triclinic Sr₂MgZn₂Sn₂(PO₄)₄ in P1
functional: DFT (r2SCAN)
P–O nearest-neighbor distance: 1.51 angstrom
Mg–O nearest-neighbor distance: 1.96 angstrom
Zn–O nearest-neighbor distance: 2.03 angstrom
Sn–O nearest-neighbor distance: 2.11 angstrom
Sr–O nearest-neighbor distance: 2.39 angstrom

La3Rh4In2 in C2/m
functional: DFT (r2SCAN)
Rh–In nearest-neighbor distance: 2.69 angstrom
La–Rh nearest-neighbor distance: 2.80 angstrom

orthorhombic Cu₂Au₃Al₂ in Immm
functional: DFT (r2SCAN)
shortest Cu–Cu distance: 2.36 angstrom
Cu–Al nearest-neighbor distance: 2.47 angstrom
Cu–Au nearest-neighbor distance: 2.71 angstrom

monoclinic LaRuO₄F in C2/m
functional: DFT (r2SCAN)
Ru–O nearest-neighbor distance: 1.73 angstrom
La–F nearest-neighbor distance: 2.33 angstrom

trigonal MnPdTeO₆ in P3̄1c
functional: r²SCAN+U
Te–O nearest-neighbor distance: 1.94 angstrom
Pd–O nearest-neighbor distance: 2.00 angstrom
Mn–O nearest-neighbor distance: 2.20 angstrom

tetragonal Mn₃ZnGa₂ in P4/mmm
functional: DFT (r2SCAN)
Mn–Ga nearest-neighbor distance: 2.67 angstrom
Mn–Zn nearest-neighbor distance: 2.68 angstrom

rhombohedral YPd₄Zn₃ in R3̄m
functional: DFT (r2SCAN)
Pd–Zn nearest-neighbor distance: 2.47 angstrom
Y–Pd nearest-neighbor distance: 2.88 angstrom

monoclinic Cs₂RbNdF₆ in P2₁/c
functional: DFT (r2SCAN)
Nd–F nearest-neighbor distance: 2.28 angstrom
Rb–F nearest-neighbor distance: 2.75 angstrom
Cs–F nearest-neighbor distance: 2.98 angstrom

rhombohedral PdPt₂Cu in R3̄m
functional: DFT (r2SCAN)
Pt–Cu nearest-neighbor distance: 2.63 angstrom
shortest Pd–Pd distance: 2.73 angstrom

tetragonal BaCaHg₂F₈ in I4̄m2
functional: DFT (r2SCAN)
Ca–F nearest-neighbor distance: 2.39 angstrom
Hg–F nearest-neighbor distance: 2.43 angstrom
Ba–F nearest-neighbor distance: 2.60 angstrom

orthorhombic Ti₄ZnC₂ in Cmcm
functional: DFT (r2SCAN)
Ti–C nearest-neighbor distance: 2.10 angstrom
Ti–Zn nearest-neighbor distance: 2.56 angstrom

triclinic C₁₄H₁₁NO₃S in P1̄
functional: r²SCAN+rVV10
H–O nearest-neighbor distance: 0.98 angstrom
H–N nearest-neighbor distance: 1.02 angstrom
C–H nearest-neighbor distance: 1.08 angstrom
C–O nearest-neighbor distance: 1.23 angstrom
shortest C–C distance: 1.37 angstrom
C–S nearest-neighbor distance: 1.70 angstrom

monoclinic Sr₂MnN₂ in C2/m
functional: DFT (r2SCAN)
Mn–N nearest-neighbor distance: 1.81 angstrom
Sr–N nearest-neighbor distance: 2.48 angstrom

orthorhombic Sr₃RhZn₂ in Pnma
functional: DFT (r2SCAN)
Rh–Zn nearest-neighbor distance: 2.54 angstrom
Sr–Rh nearest-neighbor distance: 3.12 angstrom
Sr–Zn nearest-neighbor distance: 3.15 angstrom

Pd5Ag4 in I4/mmm
functional: DFT (r2SCAN)
Pd–Ag nearest-neighbor distance: 2.80 angstrom
shortest Pd–Pd distance: 2.81 angstrom

tetragonal Rb₂VCl₄F in P4/mmm
functional: r²SCAN+U+rVV10
V–F nearest-neighbor distance: 1.99 angstrom
V–Cl nearest-neighbor distance: 2.39 angstrom
Rb–Cl nearest-neighbor distance: 3.30 angstrom

monoclinic Co₄NiRh₂Pt₂ in C2/m
functional: DFT (r2SCAN)
Co–Rh nearest-neighbor distance: 2.52 angstrom
Co–Pt nearest-neighbor distance: 2.54 angstrom
Ni–Pt nearest-neighbor distance: 2.55 angstrom

rhombohedral HgMn₃Cl₈ in R3̄m
functional: r²SCAN+U+rVV10
Mn–Cl nearest-neighbor distance: 2.55 angstrom
Hg–Cl nearest-neighbor distance: 2.66 angstrom

tetragonal Ba₂Sr₂Au in P4/mmm
functional: DFT (r2SCAN)
Sr–Au nearest-neighbor distance: 3.15 angstrom
Ba–Au nearest-neighbor distance: 3.24 angstrom
shortest Ba–Ba distance: 4.45 angstrom

ThCr2Si2-type SmNi₂As₂
functional: DFT (r2SCAN)
Ni–As nearest-neighbor distance: 2.34 angstrom
Sm–As nearest-neighbor distance: 3.15 angstrom

monoclinic Fe₃Ni₃P₂ in C2
functional: DFT (r2SCAN)
Ni–P nearest-neighbor distance: 2.19 angstrom
Fe–P nearest-neighbor distance: 2.27 angstrom

monoclinic SrSc₂Se₄ in P2/m
functional: r²SCAN+rVV10
Sc–Se nearest-neighbor distance: 2.66 angstrom
Sr–Se nearest-neighbor distance: 3.04 angstrom

KAlGe3O8 in Cm
functional: DFT (r2SCAN)
Ge–O nearest-neighbor distance: 1.80 angstrom
Al–O nearest-neighbor distance: 1.87 angstrom
K–O nearest-neighbor distance: 2.81 angstrom

hexagonal Zr₅Ir₃ in P6₃/mcm
functional: DFT (r2SCAN)
shortest Zr–Zr distance: 2.76 angstrom
Zr–Ir nearest-neighbor distance: 2.79 angstrom

orthorhombic Li₂CuO₂ (lithium cuprate) in Immm
functional: r²SCAN+U
Li–O nearest-neighbor distance: 1.93 angstrom
Cu–O nearest-neighbor distance: 1.96 angstrom

Nb2RhAu in P4/mmm
functional: DFT (r2SCAN)
shortest Nb–Nb distance: 2.81 angstrom
Rh–Au nearest-neighbor distance: 2.81 angstrom

monoclinic LiTlPaSe₃ in P2₁/m
functional: r²SCAN+rVV10
Li–Se nearest-neighbor distance: 2.54 angstrom
Pa–Se nearest-neighbor distance: 2.78 angstrom
Tl–Se nearest-neighbor distance: 3.35 angstrom

hexagonal Pa(SO₄)₃ in P6₃/m
functional: DFT (r2SCAN)
S–O nearest-neighbor distance: 1.43 angstrom
Pa–O nearest-neighbor distance: 2.25 angstrom

Zr5NiAs3 in P63/mcm
functional: DFT (r2SCAN)
Zr–Ni nearest-neighbor distance: 2.59 angstrom
shortest Zr–Zr distance: 2.79 angstrom
Zr–As nearest-neighbor distance: 2.80 angstrom

monoclinic Sr₂HfSnO₆ in P2₁/c
functional: DFT (r2SCAN)
Sn–O nearest-neighbor distance: 2.06 angstrom
Hf–O nearest-neighbor distance: 2.07 angstrom
Sr–O nearest-neighbor distance: 2.54 angstrom

monoclinic Sc₂Mn₄Al₃C₃ in C2/c
functional: DFT (r2SCAN)
Mn–C nearest-neighbor distance: 1.96 angstrom
Sc–C nearest-neighbor distance: 2.27 angstrom
shortest Al–Al distance: 2.61 angstrom

hexagonal ScSe (scandium monoselenide) in P6₃/mmc
functional: DFT (r2SCAN)
Sc–Se nearest-neighbor distance: 2.68 angstrom